Compound & Symmetry & Case & Functional & Remark & Result \\
\hline
InGaZnO4 & P2/m & Zn-on-Ga antisite (ZnGa), spin-1/2 centre with charge 0 and pseudo-Cs symmetry, Ga/Zn row-ordered structure & PBEsol on HSE06 geometries & - & net spin on all the Ga atoms -0.01 electrons; net spin on all the In atoms 0.00 electrons; net spin on all the O atoms 0.90 electrons; net spin on all the Zn atoms 0.11 electrons \\
GaN & - & Ga-on-N antisite (GaN), spin-3/2 defect with charge +1 in a roughly C_3v configuration & DD-PBE0 on HSE06 geometries & - & net spin on all the Ga atoms 1.97 electrons; net spin on all the N atoms 1.03 electrons \\
beta-Ga2O3 & C2/m & N on O's site next to a vacancy of O, charge 0, spin 1/2, on the O site with 3 Ga at a mean 1.91 Å and the O site with 4 Ga at a mean 2.01 Å, about Cs symmetry & HSE06 & this charge is never the stable one & net spin on all the Ga atoms 0.65 electrons; net spin on all the N atoms 0.03 electrons; net spin on all the O atoms 0.33 electrons \\